With a mean-field microkinetic model on optB88-vdW//rev-vdW-DF2 (worse than guessing on published processes), we obtain for thermal atomic layer deposition of ruthenium on Ru(0001) from (2,4-dimethylpentadienyl)(ethylcyclopentadienyl)ruthenium and then (CH₃)₂NNH₂ (doses: 10 Pa for 2 s then 100 Pa for 10 s, with 5 s purges, dmpd: 2,4-dimethylpentadienyl) (remark: this model missed its lab check; the model has no sink for the precursor's carbon, so any that stays limits growth; self-limited growth, with solid C favoured) a net Ru deposition per ALD cycle at 400 °C of 0.25 atoms/nm². With a mean-field microkinetic model on rev-vdW-DF2 (worse than guessing on published processes), we obtain for thermal ALD of RuSi on Ru/Si-terminated CsCl-type RuSi(110) from Ru(Me-amd)2(CO)2, then SiCl4, then H2 (doses: 10 Pa for 2 s then 100 Pa for 10 s then 100 Pa for 10 s, with 5 s purges, Me-amd: N,N'-dimethylacetamidinate) (remark: this model missed its lab check; growth from the precursor alone may be false; the model has no sink for the precursor's carbon, so any that stays limits growth; saturation is unsure, as dense layers rebuild the surface; self-limited growth) a net Ru deposition per ALD cycle at 400 °C of 1.1 atoms/nm² and a net Si deposition per ALD cycle at 400 °C of 1.0 atoms/nm².